| Crystal | Space group | System | Method | Remark | Result | experimental value |
|---|---|---|---|---|---|---|
| (110) zincblende boron phosphide surface | - | film 11.3 angstroms in thickness | MACE-MPA-0 (machine-learned potential) | - | surface energy per unit area 1.70 J/m^2 | - |
| (10-10) ScHf5 surface | P-62m | film 19.1 angstroms in thickness | SevenNet-l3i5 (machine-learned potential) | - | surface energy per unit area 1.46 J/m^2 | - |
| SiO2 (silica) | I-4 | neutral native Si interstitial, 36-atom supercell | DFT-PBEsol | - | calculated largest gap near E_F 2.570 eV; calculated HOMO-LUMO energy gap ΔE_HL 1.583 eV | undoped SiO2 (phase not stated): band gap 9.0 eV (300 K) |
| (010) fergusonite yttrium niobate surface | C2/c | film 5.5 angstroms in thickness | DFT-PBEsol | - | surface energy per unit area 1.30 J/m^2 | - |
| Co3PdSi4 | R3 | - | DFT-PBEsol | - | mean density of states in a window of roughly ±0.4 eV centred on E_F 0.365 states/eV per atom | - |
| Si2TeS3 | C2 | - | PBE0 | - | calculated largest gap near E_F 3.872 eV; calculated HOMO-LUMO energy gap ΔE_HL 3.872 eV | - |
| Ag (silver) | R-3m | (0001) slab, film 7.3 angstroms in thickness | DFT-r2SCAN | doubtful: it includes the strain energy of another functional's geometry | surface energy per unit area 0.94 J/m^2 | Ag (Fm-3m): mean surface energy 1.14 J/m² |
| (010) Al2GeSiO7 surface | Cm | film 11.8 angstroms in thickness | DFT (LDA) | doubtful: it includes the strain energy of another functional's geometry | surface energy per unit area 2.04 J/m^2 | - |
| (001) MoAl12 surface | Im-3 | film 7.5 angstroms in thickness | DFT-PBEsol | - | work function 4.12 eV | - |
| 1T-titanium diselenide | - | 2D sheet, 1-layer | DFT-PBEsol | - | work function 5.34 eV | - |
| (11-20) Li4NCl surface | R-3m | film 3.6 angstroms in thickness | PET-MAD-S 1.6 (machine-learned potential) | - | surface energy per unit area 0.44 J/m^2 | - |
| CrAsBr | R3m | Si-for-As substitution (site 2 of 2), doped with 25% silicon | DFT-PBEsol | - | cell parameter a 7.073 Å; c lattice constant 17.08 Å; ⟨d⟩ from the doped site to its 3 NNs 2.408 Å; ΔV_atom/V_atom -0.333 % | - |
| ZnFe2O4 (zinc ferrite) | I41/amd | Ni-for-Fe substitution, site fraction 1/8 | DFT-PBE | doubtful: the moment doesn't fit the electron count, so bands are partly filled on this k-mesh | net spin magnetization integrated over the cell 5.573 μ_B; largest local magnetic moment (spin contribution) 3.773 μ_B | - |
| SnGe | P3m1 | neutral Sn vacancy defect (next to 4 Sn), 32-atom supercell | MS2 | - | mean density of states in a window of roughly ±0.4 eV centred on E_F 0.262 states/eV per atom | - |
| TiHf2NbO8 | C2/m | neutral Hf vacancy, 36-atom cell, from the pure elements | DFT (LDA) | doubtful | energy of formation 7.86 eV | - |
| Ni | Fm-3m | (110) surface, 14.7 Å film | DFT-PBEsol | - | surface energy per unit area 2.73 J/m^2 | Ni (Fm-3m): mean surface energy 1.73 J/m² |